First-principles data

GGA-PBEsol gives Fe incorporated on the Mn sublattice (FeMn) (14-fold site) in Mn12Th in I4/mmm, tetragonal (1 of 24 replaced) (remark: doubtful: the cells may be in different spin or electronic states, so their differences needn't come from the stated change) a substitution energy of 0.07 eV.